Q: What does DFT (PBE) give for Sn4RuMn [I422]?
A: The density of states within about 0.2 eV of the Fermi energy is 0.522 states/eV per atom, the spin polarization P close to the Fermi level is -23.54 % and the maximum local spin moment is 2.898 μ_B.

Task: estimate the DFT (PBEsol) result for Ni2PtMn3Sb3 [P3m1] (-3% (0001) biaxial strain, out-of-plane dimension fixed).
Answer: density of states within about 0.2 eV of the Fermi energy 0.234 states/eV per atom, spin polarization P close to the Fermi level 84.99 %, maximum local spin moment 3.532 μ_B, ΔE vs. the undeformed cell 29.82 meV/atom and average in-plane stress (σxx + σyy)/2 (tensile > 0) -9.860 GPa